Calculated properties

[PBEsol] LaPtPdIn(10-10) slab [P6_3mc], film thickness 8.0 Å: surface energy = 1.46 J/m2
[r2SCAN] chalcopyrite CuAlSe2 [I-42d]: energy of formation = -0.76 eV/atom